solid C2H8ClNOSi (SMILES C[N+]1(C)O[SiH2-]1Cl), molecular solid, space group: P1̄, formula units per primitive cell: 2 by PBE0-D4//rev-vdW-DF2 (remark: the same calculation in rev-vdW-DF2 missed its lab check on differences between like compounds; the molecule's bonding changes as it leaves the crystal) -> ΔE_sub (static, no vibrations) 62.4 kJ/mol, heat of sublimation at 298 K 56.8 kJ/mol, D4 dispersion correction to the static sublimation energy 56.1 kJ/mol
alpha-Al2O3 (R-3c), F on O's site next to N on O's site, in its lowest form at each charge by DD-r²SCAN (remark: not checked against measurements) -> charge-state +1 relaxation volume, Fermi level pinned to the valence band edge 3.8 Å^3, relaxation volume in charge state +1 with the Fermi level at the conduction band minimum 11.9 Å^3
Si(100)-(2×1), with one Cl on each dimer atom, C atom (in C2H5; bonded to 3 H and C) of reacted GaEt3 (split into C4H10ClGa (with Cl from the slab, with no bond to the surface) and C2H5 (on Si)), coverage 0.85 per nm² by r²SCAN ΔSCF on r²SCAN+rVV10 geometries (remark: its lab check passed, but had no case like this; other products may be lower) -> carbon 1s ionisation energy referred to the adsorbate-free surface's vacuum level after calibration against a single measured line 289.62 eV
wurtzite AlN doped with 4.17% B on the cation sites, (0001) film, equibiaxial strain +3%, one SQS realization (Al₄₆B₂N₄₈), single polarization domain by r2SCAN (remark: not checked against measurements) -> elastic modulus C11 353 GPa, elastic modulus C12 96 GPa, elastic modulus C13 105 GPa, elastic modulus C33 303 GPa, elastic modulus C44 133 GPa
TiAl₃ (I4/mmm, #139), copper diffusing by the vacancy mechanism, Al-substitutional, in a pair with V_Al, rich limits at Δμi = 0 or zero vacancy formation energy, whichever is reached first, without other compounds by r2SCAN (remark: this method missed its lab check; diffusion in real samples may be far faster) -> Q with thermal equilibrium vacancies (Ti-rich limit) 3.12 eV, Q with thermal equilibrium vacancies (Al-rich limit) 3.69 eV
amorphous InGaZnO₄ generated with a cooling rate of 270 K/ps, H atom (neighbours Zn at 1.64 Å (which has 3 O), Zn at 1.79 Å (4 O); nearest O at 2.58 and 2.74 Å) at interstitial H (charge -1; as H on metal; nearest metals Zn at 1.6 Å, Zn at 1.8 Å, In at 2.7 Å, Zn at 3.2 Å and Zn at 3.6 Å) by LAK on r²SCAN geometries (remark: such values missed their lab check, which had only other elements; a learned potential made the glass; the structure isn't a minimum in HSE06; usually not the lowest form at this charge) -> electric quadrupole coupling constant C_Q of the ²H nucleus 0.064 MHz, asymmetry parameter of the nuclear quadrupole interaction 0.43
bare InN(101̄0), reaction Al(CH3)3(g) → Al(CH3)2* + CH3* (dissociative adsorption; Al(CH3)2 goes to the N atom and CH3 to the In atom) at two bonded surface atoms (bare In and bare N), surface cell area 1.61 nm² by r²SCAN+rVV10 (remark: not checked against measurements) -> energy of adsorption before reaction, with negative values for bound states -2.47 eV, reaction energy relative to the separated reactants -2.93 eV
surface of dried amorphous SiO₂, with exposed Si atoms under strain and 1.4 free OH per square nanometre, surface Si atom (bonded to 4 O, and to N of the adsorbate; 1.4 Å below the adsorbate-free surface's top heavy atom) beside intact adsorbed SiMe3(NEt2), surface concentration Γ = 0.69 nm⁻² by HSE06 ΔSCF on r²SCAN+rVV10 geometries (remark: its lab check passed, but had no case like this; one small patch, and a learned potential made the glass; the surface is metastable, as it has a lower form) -> silicon 2p3/2 ionisation energy referred to the adsorbate-free surface's vacuum level after calibration against a single measured line 109.20 eV, Si 2p3/2 binding energy shift relative to the substrate peak 0.34 eV
baddeleyite-type HfO₂, nickel interstitial, charge -1, spin 1/2, about C1 symmetry, nucleus: O with 1 Ni at 1.94 Å and 3 Hf at 2.07 to 2.15 Å, 1.94 Å from the atom with the most spin by HSE06 (remark: this charge is never the stable one) -> smallest-magnitude principal value of the ¹⁷O hyperfine tensor -19.5 MHz, principal component of A(¹⁷O) with the second-largest magnitude -20.0 MHz, ¹⁷O principal hyperfine coupling constant (largest in magnitude) -52.2 MHz, core spin-polarisation contribution to A_iso(¹⁷O) 8.12 MHz
clean TiN(100) slab, surface Ti atom (bonded to 5 N, and to C of the adsorbate; 0.1 Å above the adsorbate-free surface's top heavy atom) beside intact adsorbed W(CO)6, surface concentration Γ = 0.86 nm⁻² by PBEsol ΔSCF on r²SCAN+rVV10 geometries (remark: its lab check passed, but had no case like this; its calibration, in a metal, may not carry over) -> Ti 2p3/2 core-level binding energy relative to EF (calibrated against one experimental peak) 454.69 eV
neutral hydrolysis of the Si–C bond of the SiC or SiCO model cluster Si(CH₂SiH₃)(OH)₂-CH₂SiH₃ in water, microsolvated by 3 additional waters, in pure water, direct adduct-free channel by PBE0-D3(BJ)/SMD//B3LYP-D4 (remark: this method missed its lab check; the change with temperature is unreliable) -> decadic logarithm of the Eyring–Polanyi rate per bond in s⁻¹ at 80 °C in neat water -15.5, decadic logarithm of the Eyring–Polanyi rate per bond in s⁻¹ at 160 °C in neat water -12.0
dissociation of adsorbed NO into adsorbed N and O on Co(0001) by harmonic transition-state theory on rev-vdW-DF2 (remark: this method missed its lab check on barriers) -> log10 of the forward rate constant in s⁻¹ at 200 °C 2.9, log10 of the forward rate constant in s⁻¹ at 300 °C 4.6, log10 of the forward rate constant in s⁻¹ at 400 °C 5.8, log10 of the reverse rate constant in s⁻¹ at 300 °C, per site at unit coverages -9.0
regular Si-O bond near the interface of SiO2 on the polar faces of 4H-SiC, 1.7 Å into the amorphous SiO2 from interface 1, the Si face, (0001), of 4H-SiC against SiO2, total charge 0, reaction: Si-O + H2 → Si-H + H-O by r²SCAN + harmonic transition-state theory (remark: one path at one site in one model; only H's modes are counted; no tunnelling; not checked against measurements) -> KIE (kH/kD) of the forward reaction at 125 °C 1.5, KIE (kH/kD) of the forward reaction at 400 °C 1.8, kH/kD for the reverse reaction at 125 °C 3.3, kH/kD for the reverse reaction at 400 °C 2.3
wurtzite AlN doped with 25% Sc on the cation sites, biaxially strained (-3%) (0001) film, single Al₃₆Sc₁₂N₄₈ SQS, coherent polarization reversal through the layered hexagonal phase by LDA -> switched charge density along c divided by two (Ps) 135.6 μC cm⁻²
interstitial H in amorphous In-Ga-Zn oxide (In:Ga:Zn = 2:1:1), 171-atom sample no. 4 by HSE06 (relaxed in HSE06) + transition-state theory with r²SCAN prefactors (remark: a learned potential made the glass; the activation energy is too high, to judge by measurements) -> effective activation energy of defect diffusion, charge state +1, 100 to 400 °C 0.98 eV, Arrhenius pre-exponential of the diffusivity as log10(D0 in cm²/s), q = +1, T = 100–400 °C -3.0
α-Ga₂O₃ (R3̄c, #167), substitutional copper on the gallium site by r2SCAN -> Cu–O nearest-neighbour bond length for charge -2 1.94 Å, displacement of Cu from the lattice site in charge state -2 0.58 Å
gaseous CHCCHCHCCH, at 10 Pa with 100 Pa N₂ as the bath gas by unimolecular rate theory on ωB97M(2)//PBE0-D3(BJ) (remark: the same calculation in ωB97M-V missed its lab check on main-group rates; faster routes may be missing) -> log10 of the upper-bound overall first-order rate of one-step unimolecular decomposition in s⁻¹ at 100 °C -43.4, log10 of the upper-bound overall first-order rate of one-step unimolecular decomposition in s⁻¹ at 200 °C -30.4, log10 of the upper-bound overall first-order rate of one-step unimolecular decomposition in s⁻¹ at 300 °C -22.0, log10 of the upper-bound overall first-order rate of one-step unimolecular decomposition in s⁻¹ at 400 °C -16.1
polar orthorhombic (Pca21) ZrO2, (111) film at -1% biaxial strain, uniform polarization reversal through the tetragonal structure by PBEsol (remark: the same calculation in r2SCAN+rVV10 missed its lab check; real films switch at far lower fields) -> theoretical intrinsic coercivity from the steepest slope of the polarization-reversal path, forward 10.3 MV/cm, intrinsic switching field from the maximum slope of the energy path, backward 10.3 MV/cm
cubic diamond (C), substitutional magnesium dopant, charge-state-specific ground-state geometry by r2SCAN -> charge-state -2 relaxation volume, Fermi level pinned to the valence band edge 11.4 Å^3, relaxation volume in charge state -2 with the Fermi level at the conduction band minimum 9.7 Å^3, ∂E^f/∂ε_biax, (001) plane, tensile ε > 0, q = -2, EF = VBM -571 meV/%, ∂E_form/∂ε for [110] uniaxial loading with free lateral relaxation, tensile strain positive, charge -2, Fermi energy at the VBM -282 meV/%
Cu(100), with half a layer of Cl in fourfold hollows (c(2×2)), reaction Cl* + BuSH → SBu* + HCl (BuSH = butanethiol), 1.01 nm² surface unit cell by RPBE//r²SCAN+rVV10 (remark: not checked against measurements) -> ΔEr for forming the adsorbed products from the non-interacting reactants 0.67 eV, reaction energy between isolated reactants and isolated products 0.64 eV, annealed-surface reaction energy, separated reactants to separated products 0.54 eV, gaseous product desorption energy -0.02 eV
amorphous ternary oxide containing indium and zinc in a mole ratio of 1 to 1, O atom (bonded to 3 In and 1 Zn; 2.50 Å from the defect) at an O vacancy (charge +2; the missing O was bonded to 4 In; nearest metals In at 2.1 Å, In at 2.3 Å, In at 2.6 Å, In at 2.7 Å and Zn at 3.0 Å) by LAK on r²SCAN geometries (remark: such values missed their lab check; a learned potential made the glass; includes a lasting rearrangement of the glass) -> C_Q(¹⁷O) 2.28 MHz
amorphous phase of In-Ga-Zn-O with 4:1:1 cation stoichiometry, O atom (bonded to 2 In and 1 Ga at 1.84 to 2.07 Å), melt-quench model no. 2, without defects by r²SCAN with semicore states (remark: such values missed their lab check; a learned potential made the glass) -> C_Q(¹⁷O) 5.29 MHz
the gas-phase dissociation Ni(CO)2(thf) → Ni(CO)2 + THF, thf: tetrahydrofuran by PBE0-D3(BJ)//ωB97X-D3(BJ) (remark: not checked against measurements) -> bond strength (BDE, 0 K) 0.73 eV
SiO₂ on Si(111), interface #1 by HISS (remark: one small model of the interface; the same calculation in HSE06 missed its lab check) -> height of the Si valence band maximum above that of amorphous SiO₂ 4.00 eV, conduction band offset (CBO) of amorphous SiO₂ relative to Si, positive if the amorphous SiO₂ CBM is higher 3.14 eV